Computed values

- TaN (10-10) [P-6m2] deposited on InN (11-20): r2SCAN+rVV10 (remark: this method failed a lab check: work of separation) work of separation W_sep 1.08 J/m2
- Ti2AlN (0001) deposited on SrMg (111): r2SCAN+rVV10 work of separation W_sep 2.41 J/m2, shortest interatomic distance across the interface 2.92 Å, contact potential difference 1.88 eV